Calculations on ordered FrI₀.₂Br₀.₈ (Immm) with r2SCAN+rVV10 yield a number of electrons in occupied 5p states per I atom of 5.7, a VBM-referenced center of mass of the occupied I 5p partial DOS of -0.37 eV, a number of electrons in occupied 4p states per Br atom of 5.8 and a VBM-referenced center of mass of the occupied Br 4p partial DOS of -0.75 eV.
Calculations on Ag3Au12In (P-6m2) with r²SCAN yield a number of electrons in occupied 4d states per Ag atom of 9.9, a centre of gravity of the occupied Ag 4d states with respect to the Fermi energy of -4.51 eV, a number of electrons in occupied 5d states per Au atom of 9.8, a centre of gravity of the occupied Au 5d states with respect to the Fermi energy of -4.42 eV, a number of electrons in occupied 5s states per In atom of 1.4 and a centre of gravity of the occupied In 5s states with respect to the Fermi energy of -6.29 eV.
Calculations on La₂Ir₃Al₉ (C2/c) with r²SCAN yield a number of electrons in occupied 5d states per La atom of 2.6, a centre of gravity of the occupied La 5d states with respect to the Fermi energy of -2.40 eV, a number of electrons in occupied 4f states per La atom of 0.2, a centre of gravity of the occupied La 4f states with respect to the Fermi energy of -1.77 eV, a number of electrons in occupied 5d states per Ir atom of 8.1 and a centre of gravity of the occupied Ir 5d states with respect to the Fermi energy of -2.95 eV.
Calculations on Ba2AgAu4Ge3 (P-4m2) with r²SCAN yield a number of electrons in occupied 4s states per Ge atom of 1.7, a centre of gravity of the occupied Ge 4s states with respect to the Fermi energy of -8.35 eV, a number of electrons in occupied 4p states per Ge atom of 3.3 and a centre of gravity of the occupied Ge 4p states with respect to the Fermi energy of -2.88 eV.
With r²SCAN, we obtain for ScAu₃ (Pmmn) a number of electrons in occupied 3d states per Sc atom of 1.9, a centre of gravity of the occupied Sc 3d states with respect to the Fermi energy of -2.79 eV, a number of electrons in occupied 5d states per Au atom of 9.7 and a centre of gravity of the occupied Au 5d states with respect to the Fermi energy of -4.79 eV.
Calculations on NpPo (R3̄m) with r2SCAN+rVV10 yield a number of electrons in occupied 6d states per Np atom of 2.3, a centre of gravity of the occupied Np 6d states with respect to the Fermi energy of -3.07 eV, a number of electrons in occupied 5f states per Np atom of 4.3, a centre of gravity of the occupied Np 5f states with respect to the Fermi energy of -1.43 eV, a number of electrons in occupied 6p states per Po atom of 4.2 and a centre of gravity of the occupied Po 6p states with respect to the Fermi energy of -3.95 eV.
Calculations on CsLiCdP₂O₇ (Pmc2₁) with r²SCAN yield a number of electrons in occupied 5p states per Cs atom of 6.0, a VBM-referenced center of mass of the occupied Cs 5p partial DOS of -5.82 eV, a number of electrons in occupied 4d states per Cd atom of 9.9, a VBM-referenced center of mass of the occupied Cd 4d partial DOS of -6.10 eV, a number of electrons in occupied 3p states per P atom of 1.1 and a VBM-referenced center of mass of the occupied P 3p partial DOS of -4.92 eV.
Calculations on Mn5(HPO4)2(PO4)2·4H2O (C2/c) with r2SCAN+U yield a number of electrons in occupied 2p states per O atom of 5.1 and a VBM-referenced center of mass of the occupied O 2p partial DOS of -4.44 eV.